Simulation summary

[DFT-HSE06] LiMg2Si4N7 (P21): calculated energy gap = 5.61 eV
[r2SCAN+rVV10] Ba3IrO5 (C2/c) (remark: the magnetic order is undecided): maximum on-site magnetic moment = 0.46 μ_B, magnetization = 0.03 T, E(lowest non-FM order) − E(FM) = 0.0 meV per magnetic atom
[r2SCAN+U] trigonal CoFeIn2O6 (P3m1, #156): calculated density = 6.34 g/cm³, energy above the convex hull of competing phases = 66 meV/atom
[DFT-r2SCAN] LiScBeP2 (P3m1): calculated density = 2.66 g/cm³, energy above the convex hull of competing phases = 94 meV/atom, atomization energy per atom = 4.22 eV per atom